{"compound": "NaMoTeO6", "space_group": "P-31c, no. 163", "method": "DFT-r2SCAN", "electron mass m* in the basal (ab) plane [m0]": 2.6}
{"compound": "low-temperature monoclinic barium bismuthate", "space_group": "P21/c, no. 14", "method": "DFT-r2SCAN", "CB effective mass m_e* at 13° from the a* direction [m0]": 0.17, "electron mass 13° off the c-axis [m0]": 0.30, "electron effective mass along b [m0]": 0.37}